First-principles data

At the r²SCAN level, orthorhombic As2 Ca1 La1 Rh2 [#44] shows a reflectance (λ = 450 nm) of 46 %, a reflectance (λ = 550 nm) of 54 %, a reflectance (λ = 633 nm) of 53 % and a reflectance (λ = 650 nm) of 52 %.
According to r²SCAN, hexagonal Rh1 Sc1 Sn1 [#189] has a reflectance (λ = 450 nm) of 46 %, a reflectance (λ = 550 nm) of 50 %, a reflectance (λ = 633 nm) of 50 % and a reflectance (λ = 650 nm) of 49 %.
At the r²SCAN level, MgPdGa5 [P4/mmm] shows a reflectance (λ = 450 nm) of 76 %, a reflectance (λ = 550 nm) of 72 %, a reflectance (λ = 633 nm) of 77 % and a reflectance (λ = 650 nm) of 77 %.
According to r²SCAN, orthorhombic Co3 Rh3 Ta2 [#47] has a reflectance (λ = 450 nm) of 62 %, a reflectance (λ = 550 nm) of 62 %, a reflectance (λ = 633 nm) of 60 % and a reflectance (λ = 650 nm) of 60 %.
At the r²SCAN level, rhombohedral As1 Hf2 Sb1 [#160] shows a reflectance (λ = 450 nm) of 50 %, a reflectance (λ = 550 nm) of 50 %, a reflectance (λ = 633 nm) of 49 % and a reflectance (λ = 650 nm) of 49 %.
At the r²SCAN level, hexagonal As1 Bi1 C2 Sc4 [#187] shows a reflectance (λ = 450 nm) of 46 %, a reflectance (λ = 550 nm) of 50 %, a reflectance (λ = 633 nm) of 45 % and a reflectance (λ = 650 nm) of 45 %.
According to r²SCAN, monoclinic H5 La1 Ru1 [#11] has a reflectance (λ = 450 nm) of 31 %, a reflectance (λ = 550 nm) of 26 %, a reflectance (λ = 633 nm) of 26 % and a reflectance (λ = 650 nm) of 26 %.
According to r²SCAN, tetragonal Ga6 Tb1 [#125] has a reflectance (λ = 450 nm) of 66 %, a reflectance (λ = 550 nm) of 63 %, a reflectance (λ = 633 nm) of 65 % and a reflectance (λ = 650 nm) of 66 %.
At the r²SCAN level, hexagonal Fe6 Sn6 Ti1 [#191] shows a reflectance (λ = 450 nm) of 50 %, a reflectance (λ = 550 nm) of 52 %, a reflectance (λ = 633 nm) of 59 % and a reflectance (λ = 650 nm) of 58 %.
At the r²SCAN+rVV10 level, La2Pt2Te [I4/mmm] shows a reflectance (λ = 450 nm) of 38 %, a reflectance (λ = 550 nm) of 44 %, a reflectance (λ = 633 nm) of 47 % and a reflectance (λ = 650 nm) of 48 %.
At the r²SCAN level, Ag2Au6Ge [Cmmm] shows a reflectance (λ = 450 nm) of 58 %, a reflectance (λ = 550 nm) of 77 %, a reflectance (λ = 633 nm) of 83 % and a reflectance (λ = 650 nm) of 84 %.
At the r²SCAN level, tetragonal Au1 In2 Zr1 [#123] shows a reflectance (λ = 450 nm) of 54 %, a reflectance (λ = 550 nm) of 54 %, a reflectance (λ = 633 nm) of 52 % and a reflectance (λ = 650 nm) of 50 %.
According to r²SCAN, orthorhombic Au6 Cu5 Ga1 [#71] has a reflectance (λ = 450 nm) of 49 %, a reflectance (λ = 550 nm) of 66 %, a reflectance (λ = 633 nm) of 81 % and a reflectance (λ = 650 nm) of 84 %.
According to r²SCAN, AgAl2 [P-3m1] has a reflectance (λ = 450 nm) of 79 %, a reflectance (λ = 550 nm) of 75 %, a reflectance (λ = 633 nm) of 80 % and a reflectance (λ = 650 nm) of 80 %.
At the r²SCAN level, cubic Al2 C1 Y6 [#225] shows a reflectance (λ = 450 nm) of 50 %, a reflectance (λ = 550 nm) of 47 %, a reflectance (λ = 633 nm) of 53 % and a reflectance (λ = 650 nm) of 55 %.
According to r²SCAN, hexagonal Ca1 Sn1 Sr1 [#194] has a reflectance (λ = 450 nm) of 53 %, a reflectance (λ = 550 nm) of 55 %, a reflectance (λ = 633 nm) of 50 % and a reflectance (λ = 650 nm) of 49 %.